1. CaCu5-type Ni5Y: rSCAN average DOS within approximately ±0.4 eV of the Fermi level 0.874 states/eV per atom, spin polarisation near the Fermi level -49.27 %, maximum atom-resolved spin moment 0.435 μ_B
2. Cu2NF (P-4m2, #115), neutral fluorine monovacancy (V_F), 32 atoms/cell: DFT (PBE) average DOS within approximately ±0.4 eV of the Fermi level 0.376 states/eV per atom
3. Au3Ag3Sn2 (P-6m2), neutral Sn vacancy (site 2 of 2), 24-atom cell, from the pure elements: DFT (PBEsol) (remark: doubtful) E_f 1.05 eV
4. ordered InAs0.5Sb0.5 (P3m1, #156), neutral antisite antimony on the indium sublattice (Sb_In) (next to 1 As and 3 Sb), pure-element reservoirs, 36-atom supercell: DFT-LDA (remark: doubtful: it includes the strain energy of another functional's geometry) E_f 1.29 eV
5. γ-stannous fluoride: DFT (PBEsol) formation enthalpy -2.24 eV atom⁻¹; vs observed: SnF2 (C2/c): formation enthalpy = -648.5 kJ/mol (298.15 K)
6. spinel sodium tungstate, tungsten-site vanadium, substituted fraction x = 1/4: DFT (PBE) net spin magnetisation per cell 1.001 μ_B, maximum atom-resolved spin moment 0.213 μ_B
7. CoSi2 (cobalt disilicide), thin (110)-oriented layer, approx. thickness 9 Å, Mo instead of the outermost Si: r2SCAN meta-GGA (remark: doubtful) WF 4.97 eV
8. In2Ga2AlAs3P2 (Cm): SevenNet-l3i5 (machine-learned potential) formation enthalpy -0.35 eV atom⁻¹
9. PtCo2Si6 (Immm), neutral Co vacancy, 36-atom cell: DFT (PBE) average displacement of first-nearest-neighbor atoms away from the defect site -0.062 Å, maximum atomic displacement in the host lattice 0.128 Å
10. In2GeCl3I3 (R3m): DFT (PBE) formation enthalpy -0.61 eV atom⁻¹
11. Rh (rhodium), neutral oxygen interstitial (O_i), 27 atoms/cell: DFT-LDA average DOS within approximately ±0.4 eV of the Fermi level 1.397 states/eV per atom
12. TaRu (R-3m), Nb substituting for Ta, 1 in 16: MACE-MPA-0 (machine-learned potential) substitution energy 0.05 eV
13. InGa4YN6 (P3m1), O substituting for N (site 3 of 6), 1 in 18: DFT (PBEsol) substitution energy -1.55 eV
14. Al12W (Im-3, #204), (0 0 1)-oriented surface, t_film = 3.8 Å: PET-OMat-S (machine-learned potential) surface energy per unit area 1.23 J m-2
15. Bi2Tl (P6/mmm, #191): r2SCAN meta-GGA average DOS within approximately ±0.2 eV of the Fermi level 0.474 states/eV per atom, Fermi-surface average of v_F 10.46 10⁵ m/s
16. HgPdRbCsI6 (I-4m2, #119): DFT (PBE) calculated density 4.838 g/cm³, mean NN distance 2.998 Å, a 8.624 Å, cell parameter along the c axis 11.88 Å, Cs–neighbour distance averaged over the 12 closest atoms 4.289 Å, Rb–neighbour distance averaged over the 12 closest atoms 4.289 Å
17. Ta2O5 (tantalum pentoxide) (Cmmm, #65), (0 1 0)-oriented surface, t_film = 19.7 Å: DFT (PBE) IP 5.61 eV
18. AuCsO (Cmcm, #63), (1 0 0)-oriented surface, t_film = 11.6 Å: HSE06@PBE computed lowest direct band-gap energy E_dir 2.239 eV
19. HfO2 (Pca21), neutral O vacancy (3-fold site), 24-atom cell: HSEsol computed largest energy gap near the Fermi level 3.336 eV, computed occupied-unoccupied gap 2.044 eV; vs observed: undoped HfO2 (phase not stated): band gap = 5.65 eV (indirect)
20. rocksalt indium nitride (Fm-3m, #225), (0 0 1)-oriented surface, t_film = 7.1 Å: DFT (PBE) (remark: doubtful) average DOS within approximately ±0.2 eV of the Fermi level 0.145 states/eV per atom
21. NbSi2C3 (R3, #146): DFT (PBE) a 5.525 Å, cell parameter along the c axis 15.97 Å
22. ordered Sc0.75Al0.25N (R-3m, #166), (11-20)-oriented surface, t_film = 7.8 Å: DFT-LDA IP 3.37 eV
23. AlCrMnVO6 (R3, #146): DFT (PBE) formation enthalpy -2.16 eV atom⁻¹
24. NbScC2 (R-3m, #166): PET-OMAD-S (machine-learned potential) (remark: without LO-TO splitting) maximum zone-center phonon frequency (no LO-TO splitting) 688 cm⁻¹